Simulation summary

NaGeBi (P63mc) was studied in r²SCAN, where its formation energy equals -0.15 eV atom⁻¹.

Pb₃CdSnTe₅ (#160) (+0.8% (0001) biaxial strain) was studied in r²SCAN, where its calculated minimum direct band gap equals 0.857 eV.